At the DFT-PBEsol level, S substituting for Co at the coincidence interface of Si-terminated CoSi2(111) with Ti(0001) (one solute atom per 0.86 nm², matched at 7:12 surface cells, rotated by 10.9°, Ti strained by -2.2% and -2.2%) (remark: the same calculation in r2SCAN missed its lab check; an idealized interface, with no sites tried inside the Ti; the partner has distorted; the fracture surfaces are metastable; a lower, rearranged form isn't counted; the interface was relaxed in a higher electronic state; the conductor would break within itself first) shows a Rice-Wang change in cleavage work per impurity atom (negative when embrittling), impurity left on the Ti side of the cleaved interface of -3.50 eV.

At the CCSD(T)//ωB97X-D3(BJ) level, the gas-phase bond fission of TeOF3 yielding TeF3 + O (remark: not checked against measurements) shows a D_0 of 2.99 eV.

According to r²SCAN+rVV10, an inhibitor layer of butanethiol (bound by BuSH → C4H9S* + H*, opening a bond of the surface) on amorphous Si3N4 with 4.3 F and 4.3 NH per nm² (1.16 nm² cell) (remark: this method missed its lab check on layers' densities and losses; one patch of a glass that a learned potential made; sensitive to the site; the slab has a lower form; this layer may not form) has a saturation density of molecules, until sites are exhausted or further molecules bind over 1.1 eV more weakly than the first of 1.7 molecules per nm².

According to r²SCAN+rVV10, V adatom on freestanding h-BN monolayer with a one-ring, six-atom pore, 6 rim atoms each bonded to one H (at the transition state for passing through) has an absolute out-of-plane displacement from the sheet mid-plane of 0.47 angstrom, a QB(V) of 0.51 e, a site-projected moment of V (Hirshfeld scheme) of 3.93 Bohr magnetons, a total magnetic moment of 5 Bohr magnetons, a minimum V–H distance of 1.90 angstrom and a minimum V–B distance of 2.33 angstrom.

According to transition-state theory on optB88-vdW//r²SCAN+rVV10, isopropoxodimethylaluminium adsorbed on a full inhibitor layer of acetylacetone (enol) (bound by Hacac + OH* → C5H7O2* + H2O; 3.6 per nm²) on amorphous Al2O3 surface with an OH density of 7.2 nm⁻² (1.11 nm² cell) (remark: not checked against measurements; one patch of a glass that a learned potential made; the slab has a lower form; with estimated vibrations) has an Arrhenius activation energy of molecular desorption at 250 °C of 1.69 eV, a log10 of the molecular desorption rate constant in s⁻¹ at 150 °C of 1.3, a log10 of the molecular desorption rate constant in s⁻¹ at 250 °C of 5.2 and a log10 of the molecular desorption rate constant in s⁻¹ at 350 °C of 7.8.

According to DFT-r2SCAN, a N–P defect pair (N_{O}–P_{Si}) in α-quartz SiO2 (space group P3221) (charge 0, C1 symmetry, local vibrational mode: the highest of 3, shared by the defect's P and N) (remark: its lab check passed, but had no case like this) has a harmonic wavenumber of 1404 cm^-1, a harmonic vibrational frequency with the defect's ¹⁴N replaced by ¹⁵N of 1369 cm^-1 and a harmonic vibrational frequency with silicon-30 substituted for silicon-28 at a site 1.65 Å from the defect's nitrogen atom of 1403 cm^-1.

At the DFT-PBEsol level, Gd-substituted polar orthorhombic ZrO2 with Gd on 6.25% of cation sites and 1.56% of the O sites vacant to compensate it ((001) film at 0% biaxial strain, one quasi-random Zr30Gd2O63 cell, single domain, axis 1 the long one and 3 along the polarization as counted from fluorite) (remark: not checked against measurements) shows an e33 of -1.16 C m⁻², an e31 of -0.70 C m⁻², an e32 of -1.50 C m⁻², an e15 of -0.05 C m⁻² and an e24 of 0.88 C m⁻².

At the optB88-vdW//rev-vdW-DF2 level, the reaction Ru(CH2CHCHCH2)(PhEt)* → Ru(cyclo[C(CHCH3)CHCHCHCHCH])(CH2CHCHCH2)* + H* on Ru(0001) precovered with 3.8 NH per nm² (1.59 nm² cell, PhEt: ethylbenzene) (remark: the same calculation in rev-vdW-DF2 missed its lab check on clean surfaces' barriers) shows an intrinsic activation energy of the surface step, from the adsorbed reactant of 0.17 eV, an energy of the activated complex relative to the reactant in the gas phase of -1.86 eV and an ETS(covered) − ETS(clean), both relative to the gas phase of 0.88 eV.

According to transition-state theory on optB88-vdW//r²SCAN+rVV10, the reaction [C2H5O]* + Hf(OtBu)4 → OtBu* + [C2H5O]Hf(OtBu)3 (Hf(OtBu)4 = tetrakis(tert-butoxo)hafnium) at a full inhibitor layer of ethanol (bound by EtOH → C2H5O* + ½ H2; 6.7 per nm²), less one molecule per cell, on bare tungsten(110) (1.48 nm² cell, gas at 10 Pa) (remark: not checked against measurements; from a constrained structure, not a true saddle; the reference layer relaxed to a lower form; with estimated vibrations) has a log10 of the forward rate constant from the adsorbed state (s⁻¹) at 250 °C of -34.7.

According to DFT-r2SCAN, an H atom (of a hydroxyl; nearest O at 0.966 and 2.47 Å; its O has Ga at 1.88 Å (which has 4 O), In at 2.15 Å (5 O)) at interstitial H (charge +1; as a hydroxyl; nearest metals Ga at 2.4 Å, In at 2.6 Å, Zn at 3.2 Å, Zn at 3.4 Å and Ga at 3.8 Å) in a-InGaZnO4 at a low density of 5.24 g/cm³ (remark: such values missed their lab check, which had only other elements; a learned potential made the glass; the structure isn't a minimum in HSE06) has a C_Q(²H) of 0.298 MHz and an electric field gradient asymmetry parameter of 0.09.

According to rev-vdW-DF2, HCOOH* → HCOO* + H* on Mo(110) precovered with 7.1 F/nm² (1.12 nm² cell) (remark: the layer rearranges into a higher form than its reference, and a lower one may exist; further bonds break past the saddle) has an O-H bond length in the transition state (breaking bond) of 1.25 angstrom, a magnitude of the imaginary frequency at the transition state in the rigid-slab approximation of 1341 cm^-1, a net QTAIM charge on the adsorbate in the transition state of -1.15 e and a ΔZPE‡ (forward) of -0.20 eV.

According to DFT-r2SCAN, ZrN (space group Fm-3m) (in shear on (001) along [110], other stresses relaxed) has a length of the most stretched Zr–N bond at 0% shear strain of 2.293 angstrom, a length of the most stretched Zr–N bond at 1.4% shear strain of 2.293 angstrom, a length of the most stretched Zr–N bond at 3.5% shear strain of 2.295 angstrom, a length of the most stretched Zr–N bond at 7% shear strain of 2.300 angstrom, a length of the most stretched Zr–N bond at 10.5% shear strain of 2.309 angstrom and a length of the most stretched Zr–N bond at 14% shear strain of 2.325 angstrom.

According to PBEsol with a finer k-mesh on r²SCAN+rVV10 geometries, a slab of hexagonal wurtzite GaN(0001) in contact on both sides with the (0001) surface of short-circuited zirconium electrodes (8 cation planes thick, hcp Zr strained to fit the film, single domain) (remark: the same calculation in r2SCAN+rVV10 missed its lab check; an electrode reconstructed; an interface reacted; includes any change in the interface's bonding) has a change in electron Schottky barrier height on polarization reversal (P away from minus toward the electrode) of -1.14 eV.

At the harmonic transition-state theory on r²SCAN+rVV10//rev-vdW-DF2 level, loss of the cyclic CCHCHCHCH ligand from adsorbed Ir(cyclo-CCHCHCHCH) to the Ir(211) surface, leaving Ir* (remark: the same calculation in rev-vdW-DF2 missed its lab check on barriers) shows a log10 of the rate constant of the forward reaction in s⁻¹ at 200 °C of -1.9, a log10 of the rate constant of the forward reaction in s⁻¹ at 300 °C of 0.7, a log10 of the rate constant of the forward reaction in s⁻¹ at 400 °C of 2.6 and a log10 of the site-normalized backward rate constant in s⁻¹ at unit coverages, 300 °C of 1.9.

According to ωB97M-V//r²SCAN+rVV10, HfCp2Me2 adsorbed on Si(100)-(2×1), with one Cl on each dimer atom (coverage 0.85 per nm², intact) (remark: not checked against measurements; at best metastable, as a reacted form is lower in r2SCAN+rVV10) has an Ead (negative values indicate attraction to the surface) of -0.60 eV.

At the r²SCAN+rVV10 with HSE06 band edges level, interstitial F in zinc-blende GaSb (space group F-43m) (remark: a lower state may be missing) shows a highest stable charge q of 1 e and a lowest thermodynamically stable charge state of -1 e.